Computed values

GGA-PBEsol run on Ag2Ni5 [I4/mmm] finished: transverse wave speed cT in a polycrystalline solid = 2.504 km/s, Debye temperature from elastic constants = 364.1 K
GGA-PBEsol run on GaAl2Sb3 [C2221] finished: transverse wave speed cT in a polycrystalline solid = 2.520 km/s, Debye temperature from elastic constants = 271.3 K